Computed values

Calculations on CrCoGa (space group I4mm) with MACE-MPA-0 (machine-learned potential) yield a formation energy of -0.04 eV/atom.

Calculations on SrCaAg₂AsP (space group P3̄m1) (2 + 2 superlattice) with r²SCAN yield an average volume per atom of 22.8 A^3/atom.

With mBEEF, we obtain for BaSr2CaIr4 (space group Pm) (2 + 2 superlattice) a DOS within ~0.4 eV of E_F of 0.539 states/eV per atom.

Calculations on B1 NbC with rMS-RPBEl yield a DOS within ~0.4 eV of E_F of 0.355 states/eV per atom.